Calculated properties

Crystal	Symmetry	System	Method	Remark	Result
one Bi atom on free-standing monolayer 1H-WSe2 with two Se vacancies, one in each face and as close as they can be	-	-	rev-vdW-DF2 on r2SCAN+rVV10 geometries	the same calculation in r2SCAN+rVV10 missed its lab check	E_sheet + E_free atom − E_sheet+atom at the most stable site 2.47 eV; energy at the top of the pass-through barrier, relative to the atom far from the sheet 0.57 eV; energy at the global minimum site vs. adatom on the pristine sheet -2.14 eV; relative energy of the pass-through transition state (zero: adatom on pristine sheet) 0.90 eV
isolated hafnium atom on a free-standing hexagonal BN monolayer with a single boron vacancy	-	-	HSE06+rVV10 on r2SCAN+rVV10 geometries	the same calculation in r2SCAN+rVV10 missed its lab check	E_sheet + E_free atom − E_sheet+atom at the most stable site 12.93 eV; energy at the top of the pass-through barrier, relative to the atom far from the sheet -10.67 eV; energy at the global minimum site vs. adatom on the pristine sheet -12.15 eV; relative energy of the pass-through transition state (zero: adatom on pristine sheet) -9.89 eV
Cu	Fm-3m	Mo-H pair (Mo on Cu's site and interstitial H), 108-site supercell, 1.87 Å apart, sharing 4 host neighbours, H beside 5 Cu	r2SCAN	not checked against measurements	E_bind (> 0 attractive, < 0 repulsive) 0.216 eV
single Au atom on free-standing ML 1H-WS2 with a pair of nearest-neighbour vacant S columns	-	-	HSE06+rVV10 on r2SCAN+rVV10 geometries	the same calculation in r2SCAN+rVV10 missed its lab check; a lower state that displaces an atom of the sheet isn't counted	E_sheet + E_free atom − E_sheet+atom at the most stable site 3.40 eV; energy at the global minimum site vs. adatom on the pristine sheet -2.67 eV